amorphous SiO2 with 4.1 OH per nm², band of the rock of CH3 bonded to N (the lower in wavenumber of 2 such; 4 modes per cell) at the reacting site after the step O-H* + Hf(NEtMe)4 → O-Hf(NEtMe)3* + HNEtMe, 1.5 nm² cell by rev-vdW-DF2 (remark: not checked against measurements; one small patch, and a learned potential made the glass; the product may have lower forms) → IIR per cell (E ⊥ surface) 35 km/mol
(2×1) reconstruction of clean Si(001), band of the Si-H stretch of SiH bonded to three Si (one mode per cell) at the reacting site after the step GeH4(g) → GeH3* + H* (at neighbouring atoms of two dimers in one row (bare Si and bare Ge)), simulation cell of 2.4 nm² by r2SCAN+rVV10 (remark: not checked against measurements; this method's intensities are noisy on Si and Ge, and weak ones by twofold or more; the product may have lower forms) → IIR per cell (E ⊥ surface) 12 km/mol